Task: estimate the r²SCAN-D4//ωB97X-D3(BJ) result for the dissociation of an isolated ScFCl<sub>2</sub> molecule into ScFCl and Cl⁻ upon capture of a free electron (remark: not checked against measurements).
Answer: thermochemical threshold energy at 0 K 1.69 eV

Task: estimate the rev-vdW-DF2//r²SCAN+rVV10 result for the reaction H(g) → H(surface) on aluminum (111) surface, bare before adsorption, with 21.8 × 10¹⁴ H atoms/cm² adsorbed (0.83 nm² cell) (remark: r2SCAN+rVV10 missed its lab check; a rebuilt layer, which a real surface needn't reach).
Answer: mean reaction energy (from zero up to this coverage) -2.37 eV

Q: What does LAK on r²SCAN geometries give for an O atom (bonded to 3 In at 2.06 to 2.11 Å) in amorphous In-Zn oxide (In:Zn = 2:1) (defect-free, quenched sample 1) (remark: such values missed their lab check; a learned potential made the glass; the sign means little, as η is near 1)?
A: The quadrupole coupling C_Q of ¹⁷O is -3.91 MHz.

Q: What does HSE06+D3(BJ) give for a dangling bond on an O atom bonded to three Hf, near the interface between amorphous HfO<sub>2</sub> and 1L MoS<sub>2</sub> (1.5 Å into the amorphous HfO2 from interface 2) (remark: one site in one model; the defect moves or rebonds away from this site; this method missed its lab check)?
A: The transition level above valence band of monolayer MoS2 (+1/-1) is 0.59 eV, the transition level below conduction band of monolayer MoS2 (+1/-1) is 1.53 eV, the transition level above valence band of amorphous HfO2 (+1/-1) is 1.49 eV and the transition level below conduction band of amorphous HfO2 (+1/-1) is 4.06 eV.

Q: What does r²SCAN+rVV10 give for monoclinic (P21/c) ZrO2 with Si on 6.25% of the cation sites and uncompensated vacancies on 1.56% of the O sites (stress-free, one quasi-random Zr30Si2O63 cell)?
A: The mean Bader charge of Si is 2.63 e, the mean Bader charge of Zr is 2.68 e and the mean Bader charge of O is -1.36 e.

Task: estimate the r²SCAN+rVV10 result for Nb,N-codoped t-Hf<sub>0.5</sub>Zr<sub>0.5</sub>O<sub>2</sub> (P42/nmc) with 6.25% Nb on the cation sublattice and 3.12% N on the anion sublattice (stress-free, one quasi-random Hf15Zr15Nb2O62N2 cell).
Answer: density 8.171 g/cm³ and effective polar phonon frequency 184 cm-1

Q: What does DFT-r2SCAN give for Cl replacing Al at the coincidence interface of Al<sub>3</sub>Sc(111) with O-terminated α-quartz SiO<sub>2</sub>(0001) (substituting for Al 0.5 Å from the interface plane, one solute atom per 0.87 nm², matched at 3:4 surface cells, rotated by 30°, SiO2 strained by 1.7% and 1.7%) (remark: not checked against measurements; an idealized interface, with no sites tried inside the SiO2; the partner has distorted; a lower structure may exist; the solute relaxes over 1 Å off that site)?
A: The segregation energy from a substitutional site in bulk Al3Sc (negative if bound) is -3.56 eV.

Task: estimate the r²SCAN ΔSCF on HSE06 geometries result for an O atom (bonded to 2 Al at 1.75 to 1.81 Å and 1 Zr at 2.11 Å; 2.2 Å from the defect's centre; 1.2 Å into the amorphous Al2O3 from the interface) at interstitial H (charge -1; 0.1 Å into the amorphous Al2O3 from the interface) in a stack of amorphous ZrO2 on amorphous Al2O3 (remark: atoms' shifts narrowly missed their lab check; one small model of the interface).
Answer: core-level O 1s binding-energy shift (relative to the same atom without the defect) -0.71 eV

Task: estimate the scalar-relativistic ωB97M-V result for an isolated pair of neutral Sr and Zr atoms (lowest electronic state found, head-on collision, by centre-of-mass energy) (remark: not checked against measurements).
Answer: distance of closest approach (at 1000 eV) 0.644 Å and distance of closest approach (at 3000 eV) 0.4619 Å

Task: estimate the r²SCAN+rVV10 result for the band of the C-H stretch of CH3 bonded to N (the 3rd highest in wavenumber of 5 such; one mode per cell) at the reacting site after the step Hf(NMe2)4 → Hf(NMe2)3* + NMe2* on adsorbate-free Ru(0001) (1.0 nm² cell) (remark: the product may have lower forms).
Answer: mean length of the stretching bonds 1.105 Å and Cartesian force constant between the bond's two atoms (along the bond) 26.6 eV/Å²

Q: What does DFT (LDA) give for Pca2₁ HfO<sub>2</sub> ((001) film at -3% biaxial strain) (remark: not checked against measurements)?
A: The lattice constant a is 5.027 Å, the lattice constant b is 4.828 Å and the lattice constant c is 5.109 Å.

Q: What does ωB97M-V/SMD//B3LYP-D4 with no outer waters give for aqueous-phase [NbO(C<sub>2</sub>H<sub>3</sub>O<sub>2</sub>)(OH)<sub>2</sub>(H<sub>2</sub>O)] (distorted octahedral, singlet, ligand bound by 2 carboxyl O; ligand, in any protonation state: acetate)?
A: The intrinsic atomic orbital charge on Nb is 1.84 e, the intrinsic atomic orbital charge on the acetate ligand is -0.51 e, the mean intrinsic atomic orbital charge per hydroxide ligand is -0.39 e, the intrinsic atomic orbital charge on the oxo ligand is -0.66 e, the intrinsic atomic orbital charge on the water ligand is 0.12 e and the intrinsic atomic orbital charge on the most positive H is 0.433 e.

Task: estimate the DFT-r2SCAN result for In2O3 (Ia-3) with H on 4.17% of the O sites (1.9×10²¹ cm⁻³) (periodic array of neutral dopants, at the undoped r2SCAN lattice, no spin-orbit coupling) (remark: the same calculation in HSE06 missed its lab check; the Fermi level is uncertain).
Answer: Fermi level above the valence band edge 3.338 eV and rise of the absorption edge 1.716 eV

Task: estimate the DD-PBE0 on HSE06 geometries result for a complex of substitutional fluorine on the oxygen site and a gallium vacancy in beta-Ga<sub>2</sub>O<sub>3</sub> (charge 0, spin 1, on the Ga site with 4 O at a mean 1.84 Å and the O site with 3 Ga at a mean 1.91 Å, about C1 symmetry, nucleus: Ga with 4 O at 1.83 to 1.86 Å, 6.23 Å from the atom with the most spin).
Answer: quadrupole coupling eQVzz/h of ⁶⁹Ga -21.5 MHz and net spin on the atom (in its Voronoi cell) -0.005 electrons

Task: estimate the HSE06-D3(BJ)//r²SCAN+rVV10 result for the reaction N-H* + Ru(C6H6)(chd) → N-Ru(C6H6)(chd·H)* (Ru(C6H6)(chd) = (benzene)(1,3-cyclohexadiene)ruthenium) at a full inhibitor layer of acetylacetone (enol) (bound by Hacac + NH2* → C5H7O2* + NH3; 3.4 per nm²), less one molecule per cell, on non-crystalline Si<sub>3</sub>N<sub>4</sub> with 4.3 surface NH<sub>2</sub> and 4.3 surface NH per square nanometer (1.16 nm² cell) (remark: not checked against measurements; a spectator ligand has slipped on or left its metal; an unconfirmed saddle; its edge-sharing tetrahedra may be unusually reactive; one patch of a glass that a learned potential made; the slab has a lower form).
Answer: transition-state energy (relative to the separated reactants) 2.26 eV, activation barrier (from the adsorbed state) 2.90 eV and shift of the transition-state energy by the inhibitor (inhibited less uninhibited surface, each at its best site) 1.30 eV

Q: What does HSE06-D3//r²SCAN+rVV10 give for pyridine adsorbed on 4H-SiC(0001), with one H on each top Si atom (coverage 1.02 per nm², intact) (remark: not checked against measurements)?
A: The adsorption energy (negative if bound) is -0.46 eV.